{"compound": "CdSbSe2Cl", "space_group": "Pnma", "method": "r²SCAN+rVV10", "K_0 [GPa]": 39}